At the r²SCAN+rVV10 level, ZnPS3 on SnS2 shows a binding energy Eb of 13.0 meV/Å^2, a vertical distance between the layers of 3.44 Å and an interface dipole of -0.00349 eV.

At the r²SCAN+rVV10 level, WS2 on PtSeTe shows a binding energy Eb of 15.8 meV/Å^2, a vertical distance between the layers of 3.66 Å and an interface dipole of 0.0797 eV.

At the r²SCAN+rVV10 level, a PbBi2Te4/PtSTe heterobilayer (remark: unreliable, as it has next to no gap) shows a binding energy Eb of 14.5 meV/Å^2, a vertical distance between the layers of 3.65 Å and an interface dipole of 0.0915 eV.

At the r²SCAN+rVV10 level, a ScOBr/Mo0.5W0.5Te2 heterobilayer shows a binding energy Eb of 12.1 meV/Å^2, a vertical distance between the layers of 3.72 Å and an interface dipole of -0.0836 eV.